DFT results

Formula & Method & Remark & Result \\
\hline
non-crystalline 67Al2O3·33Y2O3 & r2SCAN with HSE06's shift & a learned potential made the glass & computed E_g (Tauc) 5.76 eV; refractive index at 633 nm 1.786 \\
amorphous Sn57Ge25Zn10Al8 oxide & r2SCAN with HSE06's shift & a learned potential made the glass & computed E_g (Tauc) 2.71 eV; refractive index at 633 nm 1.966 \\
non-crystalline Si28Ge5Te45S22 & r2SCAN with HSE06's shift & a learned potential made the glass; this method failed a lab check: Tauc gap, between like materials & computed E_g (Tauc) 1.12 eV \\
amorphous Y88Al12 oxide & r2SCAN with HSE06's shift & a learned potential made the glass & computed E_g (Tauc) 5.31 eV; refractive index at 633 nm 1.950 \\